crystal  method  remark  result
the Σ33 (714)[11-2] symmetric tilt grain boundary in CsCl-type RhAl  RPBE  not checked against measurements  grain boundary formation energy 1.414 J/m2
Σ7 (321)[-111] symmetric tilt grain boundary in fcc Au  GGA-PBEsol  the same calculation in r2SCAN missed its lab check  grain boundary formation energy 0.482 J/m2
the (30-32)[1-210] symmetric tilt grain boundary in hcp Ru  r²SCAN  this method missed its lab check  GBE 1.683 J/m2; area-normalized excess volume 0.21 Å
the Σ59 (3 3 10)[1-10] symmetric tilt grain boundary in bcc Ta  r²SCAN  this method missed its lab check; may include another fault beside the boundary; may depend on the cell's size  GBE 1.341 J/m2; area-normalized excess volume 0.20 Å
Σ3 (11 11 -7)/(-1 -1 17)[1-10] asymmetric tilt grain boundary in fcc Cu  r²SCAN  this method missed its lab check  GBE 0.644 J/m2; area-normalized excess volume 0.15 Å
(31-42)-twin boundary in A3-structured Zr  GGA-PBEsol  the same calculation in r2SCAN missed its lab check; may depend on the cell's size; the boundary is a wide layer  grain boundary formation energy 0.601 J/m2
asymmetric 48.2° grain boundary (5 -7 1)/(-1 -1 1) (Σ15) in bcc Mo  GGA-PBEsol  not checked against measurements  GBE 2.11 J/m2
asymmetric 27.8° grain boundary (2 -8 7)/(-10 4 1) (Σ13) in L12 Al3Sc  GGA-PBEsol  not checked against measurements  GBE 1.02 J/m2
asymmetric 26.5° grain boundary (7 -12 4)/(-13 -6 2) (Σ19) in fcc Ir  GGA-PBEsol  not checked against measurements  GBE 2.29 J/m2
WSi2 (C11b), (103)[010] symmetric tilt grain boundary  r²SCAN  not checked against measurements  grain boundary formation energy 0.890 J/m2; BFV (boundary free volume per unit area) 0.02 Å
(114)[1-10] STGB in β-Sn  RPBE  the same calculation in r2SCAN missed its lab check; a lower structure may exist; may depend on the cell's size; sensitive to the k-points  grain boundary formation energy 0.162 J/m2
(21-32)-twin boundary in A3-structured Hf  RPBE  the same calculation in r2SCAN missed its lab check; may depend on the cell's size; the boundary is a wide layer  grain boundary formation energy 0.907 J/m2
Σ5 (001) twist grain boundary in diamond-cubic Ge  r²SCAN  not checked against measurements  grain boundary formation energy 0.716 J/m2; BFV (boundary free volume per unit area) 0.38 Å
Σ57 (445)[1-10] symmetric tilt grain boundary in fcc Al  GGA-PBEsol  the same calculation in r2SCAN missed its lab check  grain boundary formation energy 0.385 J/m2
Σ83 (735)[11-2] symmetric tilt grain boundary in fcc Rh  r²SCAN  this method missed its lab check  GBE 1.398 J/m2; area-normalized excess volume 0.28 Å
the Σ13 (320)[001] symmetric tilt grain boundary in bcc Fe  RPBE  the same calculation in r2SCAN missed its lab check; may depend on the cell's size  grain boundary formation energy 1.405 J/m2
the Σ5 (210)[001] symmetric tilt grain boundary in bcc Nb  r²SCAN  this method missed its lab check  GBE 1.2 J/m2; area-normalized excess volume 0.17 Å
Σ33 (225)[1-10] symmetric tilt grain boundary in rock-salt MgO  GGA-PBEsol  not checked against measurements  grain boundary formation energy 2.448 J/m2
bcc W Σ11[1-10](113) symmetric tilt GB  r²SCAN  this method missed its lab check  grain boundary formation energy 2.600 J/m2; BFV (boundary free volume per unit area) 0.32 Å
Re (hcp) bicrystal with a (30-31) symmetric tilt boundary, rotation axis [1-210]  RPBE  the same calculation in r2SCAN missed its lab check; may depend on the cell's size  grain boundary formation energy 1.462 J/m2
the asymmetric 78° grain boundary (5 1 3)/(-5 2 1) in MnP-type NiSi  GGA-PBEsol  not checked against measurements  GBE 1 J/m2
(42-63) twin boundary of MoP with the WC structure  r²SCAN  not checked against measurements  GBE 1.934 J/m2; area-normalized excess volume 0.28 Å
Σ15 (5-12)[11-2] symmetric tilt grain boundary in CsCl-type NiAl  r²SCAN  not checked against measurements  GBE 1.268 J/m2; area-normalized excess volume 0.33 Å
asymmetric 48.2° grain boundary (5 -7 1)/(-1 -1 1) (Σ15) in L12 Zr3Al  RPBE  not checked against measurements  GBE 0.8 J/m2
asymmetric 41.0° grain boundary (1 -11 7)/(3 -3 1) (Σ57) in CsCl-type RuAl  r²SCAN  not checked against measurements  GBE 1.81 J/m2
(401)/[010] symmetric tilt GB of rutile SnO2  GGA-PBEsol  not checked against measurements; a lower structure may exist  grain boundary formation energy 1.256 J/m2
diamond-structure Si asymmetric tilt GB (Σ = 3, GB planes (771) and (113), tilt axis [1-10])  GGA-PBEsol  not checked against measurements  grain boundary formation energy 0.311 J/m2
Σ15 (5-12)[11-2] symmetric tilt grain boundary in rock-salt TiN  r²SCAN  not checked against measurements  GBE 2.602 J/m2; area-normalized excess volume 1.11 Å
the (10-11) twin boundary in WC-type TaN  r²SCAN  not checked against measurements  GBE 1.628 J/m2; area-normalized excess volume 0.28 Å
Σ15 (5-12)[11-2] symmetric tilt grain boundary in fluorite NiSi2  RPBE  not checked against measurements  grain boundary formation energy 0.875 J/m2
Σ59 (553)[1-10] symmetric tilt grain boundary in CsCl-type IrAl  r²SCAN  not checked against measurements  GBE 1.461 J/m2; area-normalized excess volume 0.56 Å
beta-Ga2O3 (-312) twin GB  HSE  not checked against measurements; a lower structure may exist  grain boundary formation energy 1.312 J/m2